Simulation summary

formula	symmetry	functional	remark	result
ordered Cs0.75K0.25H	Cmmm	r2SCAN+rVV10	-	per-atom electron population of the occupied Cs(5p) states 6.0; occupied Cs 5p band center relative to the valence band maximum -8.45 eV; per-atom electron population of the occupied K(3p) states 6.0; occupied K 3p band center relative to the valence band maximum -13.64 eV; per-atom electron population of the occupied H(1s) states 1.6; occupied H 1s band center relative to the valence band maximum -0.75 eV
Zr3Cu4Sn2	P-62m	r2SCAN	-	per-atom electron population of the occupied Zr(4d) states 3.2; centroid of the occupied Zr 4d PDOS (E_F = 0) -2.18 eV; per-atom electron population of the occupied Cu(3d) states 9.7; centroid of the occupied Cu 3d PDOS (E_F = 0) -3.28 eV; per-atom electron population of the occupied Sn(5s) states 1.3; centroid of the occupied Sn 5s PDOS (E_F = 0) -8.32 eV
PdCu3N	Pm-3m	r2SCAN	-	bare plasma frequency ω_pl 1.22 eV; root-mean-square Fermi velocity 3.52 ×10⁵ m/s; λ × ρ_0 130 ×10⁻¹⁶ Ω m²
Mg2Ti3O8	P6_3mc	r2SCAN	-	pressure coefficient of the band gap dE_g/dP 10.0 meV/GPa; calculated bandgap volume deformation potential α_V -1.44 eV; calculated hydrostatic deformation potential of the lowest direct gap (dE/d ln V) -1.91 eV; bulk modulus under hydrostatic loading 144 GPa
C2H2ClN3	Pca2_1	r2SCAN+rVV10	-	compression modulus 17 GPa
Tl3Ho3PaS8	R-3m	r2SCAN+rVV10	-	net moment of the non-4f electrons 0.00 μB per formula unit
Ba2UMg2As4	C2/m	HSE06	-	calculated bandgap 0.72 eV
BaNi2Ge2	Pnma	r2SCAN	-	electronic DOS at the Fermi energy 0.34 per eV per atom
FeNi2ZnC	P4/mmm	r2SCAN	-	ρλ product along the least favorable axis 29.5 ×10⁻¹⁶ Ω m²
YNb2Fe9	R-3m	r2SCAN	metallic, and in good metals electrons carry most of the heat	bulk modulus divided by modulus of rigidity 1.71; speed of longitudinal sound waves 5.90 km s⁻¹; S-wave velocity V_S 3.38 km s⁻¹; average sound velocity 3.76 km s⁻¹; θ_D 464 K; minimum phonon thermal conductivity 1.2 W/m-K
ZnNiGe2O6	C2/c	r2SCAN+U	-	distance between the nearest germanium and oxygen atoms 1.72 Å; distance between the nearest zinc and oxygen atoms 1.99 Å; distance between the nearest nickel and oxygen atoms 2.05 Å
LaZn2Ga2	I4/mmm	r2SCAN	-	compression modulus 80 GPa
BaAl2P2	P2_1/m	r2SCAN	-	formation energy -0.87 eV per atom
Tl2Cu2SnS4	Ibam	r2SCAN	-	compression modulus 38 GPa
La8AuGa2	C2/m	r2SCAN	-	compression modulus 38 GPa
Mg6MnN5	P63/mcm	r2SCAN	-	volume 12.2 Å³ per atom